Simulation summary

Hf2ON2 in P1; r²SCAN; SOC-corrected cohesive energy: 7.35 eV/atom
Al4Ni2LaCa in Amm2; r²SCAN; electronic DOS at the Fermi energy: 0.59 per eV per atom
Co4AsP3 in Pm; r²SCAN; resistivity–mean free path product along the worst axis: 22.2 ×10⁻¹⁶ Ω m²; current spin polarisation P: 19 %
Ga3Rh2Ni in P4/mmm; r²SCAN (remark: metallic, and in good metals electrons carry most of the heat); electronic thermal conductivity from the Wiedemann–Franz law at 300 K: 30 W/mK; Pugh's ductility index (B/G): 3.35; vl: 5.24 km/s; shear sound velocity: 2.42 km/s; average acoustic velocity: 2.73 km/s; Debye temperature (ΘD): 345 K; amorphous limit of the lattice thermal conductivity: 1.0 W/mK
ReC2O2I2 in R-3; r2SCAN+rVV10; ΘCW: -55 K
Ir2Pt in I4/mmm; r²SCAN; reflectance at 450 nm: 74 %; reflectance at 550 nm: 74 %; reflectance at 633 nm: 77 %; reflectance at 650 nm: 78 %
Ti2PtAl in P4/mmm; r²SCAN (remark: metallic, and in good metals electrons carry most of the heat); Pugh's ductility index (B/G): 2.71; vl: 5.31 km/s; shear sound velocity: 2.64 km/s; average acoustic velocity: 2.96 km/s; Debye temperature (ΘD): 353 K; amorphous limit of the lattice thermal conductivity: 0.94 W/mK
Ag2NaK3As2 in Pm; r2SCAN+rVV10; average Bader charge of K: 0.74 e; average Bader charge of Na: 0.81 e; average Bader charge of Ag: -0.26 e; average Bader charge of As: -1.25 e